First-principles data

Compound  Method  Remark  Result
monolayer PdSe2 on Cu(111)  r²SCAN+rVV10 with HSE06 band edges  the sheet didn't stay whole; this method failed a lab check: a barrier's change between two contacts, against spectra  electron Schottky barrier 0.907 eV; hole Schottky barrier 1.34 eV
monolayer WS2 on TiN(110)  r²SCAN+rVV10 with HSE06 band edges  this method failed a lab check: a barrier's change between two contacts, against spectra  electron Schottky barrier 0.318 eV; hole Schottky barrier 1.75 eV
Y₂O₃ (110) covered by RuAl (100), coincidence cell 2  r²SCAN+rVV10 with HSE06 band edges  this method failed a lab check: a barrier's change between two metals on one substrate  electron Schottky barrier 2.07 eV; hole Schottky barrier 3.61 eV
RuAl (110)/Li-terminated LiAlO₂ (101) interface  r²SCAN+rVV10 with HSE06 band edges  -  electron Schottky barrier 2.57 eV
Bi₂TeO₆ (110) covered by AlTi₄N₃ (0001)  r²SCAN+rVV10 with HSE06 band edges  this method failed a lab check: a barrier's change between two metals on one substrate  electron Schottky barrier 0.339 eV; hole Schottky barrier 2.63 eV
trigonal La₂O₃ (0001) covered by Ti₃SiC₂ (0001)  r²SCAN+rVV10 with HSE06 band edges  this method failed a lab check: a barrier's change between two metals on one substrate  electron Schottky barrier 0.739 eV; hole Schottky barrier 4.54 eV
B₆P (0001) covered by Au (111), coincidence cell 3  r²SCAN+rVV10 with HSE06 band edges  this method failed a lab check: a barrier's change between two metals on one substrate  electron Schottky barrier 1.44 eV; hole Schottky barrier 1.76 eV
Rh (001)/CaO (001) interface  r²SCAN+rVV10 with HSE06 band edges  -  electron Schottky barrier 2.72 eV
Ir(111) on Li2O(111) (antifluorite structure)  r²SCAN+rVV10 with HSE06 band edges  -  electron Schottky barrier 5.32 eV
Si₃Ge (110) [diamond structure (100)] covered by ZrH₂ (101), coincidence cell 2  r²SCAN+rVV10 with HSE06 band edges  this method failed a lab check: a barrier's change between two metals on one substrate  electron Schottky barrier 0.303 eV; hole Schottky barrier 0.522 eV
CoSi₂ on a GaAs (110) substrate  r²SCAN with HSE06 band edges  this method failed a lab check: a barrier's change between two contacts on one III–V crystal; this method failed a lab check: a barrier's change between two nitrides or other such compounds on Si or Ge  electron Schottky barrier 0.626 eV; hole Schottky barrier 0.599 eV
Dy on an InAlP₂ (110) substrate  r²SCAN with HSE06 band edges  this method failed a lab check: a barrier's change between two contacts on one III–V crystal; this method failed a lab check: a barrier's change between two nitrides or other such compounds on Si or Ge; 4f levels left out  electron Schottky barrier 0.650 eV; hole Schottky barrier 1.58 eV